DFT results

Q: What does HSE give for Na2AcScSe4 (P2/m)?
A: The calculated smallest direct gap is 2.604 eV.

Task: estimate the DFT-LDA result for monoclinic Al2Cu2STe3 (C2, No. 5) (remark: doubtful: it includes the strain energy of another functional's geometry).
Answer: formation energy -0.4 eV/atom